DFT results

Formula; System; Theory; Remark; Molecular ΔE_ads (negative for binding) [eV]
hydroxylated monoclinic HfO2(-111) surface with 2.3 terminal and 2.3 bridging OH groups per nm²; tricarbonyl(trimethylenemethane)ruthenium adsorbed, surface cell area 1.31 nm²; HSE06-D3(BJ)//r2SCAN+rVV10; not checked against measurements; -0.93
bare TiN(100); "bis(acetylacetonato)dicarbonylruthenium adsorbed on a full inhibitor layer of aniline (bound by aniline → C6H6N* + ½ H2; 4.5 per nm²), less one molecule per cell,, 1.78 nm² cell"; rev-vdW-DF2//r2SCAN+rVV10; not checked against measurements; -0.64
α-cristobalite SiO2(101) with 4.9 single silanols per nm²; "MoCl5 adsorbed on a full inhibitor layer of (dimethylamino)trimethylsilane (bound by SiMe3(NMe2) + H* → SiC3H9* + C2H7N; 2.5 per nm²), 1.63 nm² cell"; HSE06-D3(BJ)//r2SCAN+rVV10; not checked against measurements; -0.61
bare Ru(10-10); RuO4 adsorbed, 0.92 nm² cell; rev-vdW-DF2//r2SCAN+rVV10; "this method missed its lab check on desorption; a bond of the adsorbed molecule is much longer than in the gas; its electronic state is in doubt; r2SCAN+rVV10's magnetism here may be an artefact"; -7.13